Calculated properties

When rhombohedral Ba4W3O12 (space group R-3m) is calculated with DFT (r2SCAN), the volumetric mass density is 8.08 g/cm3, the formation energy with respect to competing phases is 39 meV per atom, the energy of cohesion is 6.31 eV per atom and the electronic DOS g(E_F) is 0.25 per eV per atom.
When hexagonal CrRu3 (space group P63/mmc) is calculated with DFT (r2SCAN), the volumetric mass density is 11.00 g/cm3, the formation energy with respect to competing phases is 41 meV per atom, the energy of cohesion is 5.55 eV per atom and the electronic DOS g(E_F) is 0.76 per eV per atom.
When tetragonal Sc4Rh3Sn (space group P4/mmm) is calculated with DFT (r2SCAN), the volumetric mass density is 6.99 g/cm3, the formation energy with respect to competing phases is 96 meV per atom, the energy of cohesion is 5.35 eV per atom and the electronic DOS g(E_F) is 0.45 per eV per atom.
We ran DFT (r2SCAN) on tetragonal ZnAl2Te4 (zinc aluminum telluride) (space group I-42m) and found that its volumetric mass density is 4.83 g/cm3, its formation energy with respect to competing phases is 6 meV per atom and its energy of cohesion is 3.10 eV per atom. In experiments on ZnAl2Te4 (I-4), the density is 4.9 g/cm³.
We ran DFT (r2SCAN) on monoclinic Mn2Ni3Ga (space group C2/m) and found that its volumetric mass density is 8.10 g/cm3, its formation energy with respect to competing phases is 16 meV per atom, its energy of cohesion is 4.22 eV per atom and its electronic DOS g(E_F) is 0.39 per eV per atom.
When hexagonal HfTaC2 (space group P63/mmc) is calculated with DFT (r2SCAN), the volumetric mass density is 13.58 g/cm3, the energy of cohesion is 8.24 eV per atom and the electronic DOS g(E_F) is 0.527 per eV per atom. In the lab, Ta0.5Hf0.5C (alloy, rock salt, Fm-3m) shows a density of 13.6 g/cm³ (X-ray diffraction).
When triclinic PbBi30TcSe40S8 (space group P1) is calculated with r²SCAN+rVV10, the volumetric mass density is 7.07 g/cm3, the formation energy with respect to competing phases is 111 meV per atom and the energy of cohesion is 3.08 eV per atom.
We ran r²SCAN+rVV10 on KSn30MoSe32 (space group P1) and found that its volumetric mass density is 5.95 g/cm3, its formation energy with respect to competing phases is 30 meV per atom and its energy of cohesion is 3.57 eV per atom.
We ran hybrid DFT (HSE06) on Ni3GaN (space group Pm-3m) and found that its volumetric mass density is 8.26 g/cm3 and its formation energy with respect to competing phases is 45 meV per atom.
When Ba2MgUO6 (space group Fm-3m) is calculated with DFT (r2SCAN), the volumetric mass density is 7.12 g/cm3, the formation energy with respect to competing phases is -18 meV per atom and the energy of cohesion is 6.14 eV per atom.
We ran r²SCAN+U on rhombohedral Ba2NiNbO6 (space group R-3m) and found that its volumetric mass density is 6.35 g/cm3, its formation energy with respect to competing phases is 44 meV per atom and its electronic DOS g(E_F) is 0.17 per eV per atom.
We ran r²SCANh on tetragonal MgS (magnesium sulfide) (space group P4/m) and found that its volumetric mass density is 2.57 g/cm3 and its formation energy with respect to competing phases is 49 meV per atom. Experiment gives MgS (Fm-3m) a density of 2.68 g/cm³ (pycnometry).
When cubic HgSi2O4 (space group F-43m) is calculated with DFT (r2SCAN), the volumetric mass density is 5.07 g/cm3 and the energy of cohesion is 5.45 eV per atom.
We ran DFT (r2SCAN) on rhombohedral Ac2AsS (space group R-3m) and found that its volumetric mass density is 7.54 g/cm3, its formation energy with respect to competing phases is -10 meV per atom, its energy of cohesion is 5.29 eV per atom and its electronic DOS g(E_F) is 0.34 per eV per atom.
When Th3N4 (space group I-43d) is calculated with DFT (r2SCAN), the volumetric mass density is 11.20 g/cm3 and the energy of cohesion is 7.02 eV per atom. In the lab, Th3N4 (Al4C3 type, R-3m) shows a density of 10.54 g/cm³ (298 K, X-ray density, X-ray powder diffraction).
When orthorhombic MgB3N (space group Immm) is calculated with DFT (r2SCAN), the volumetric mass density is 2.64 g/cm3, the formation energy with respect to competing phases is 240 meV per atom and the energy of cohesion is 5.44 eV per atom.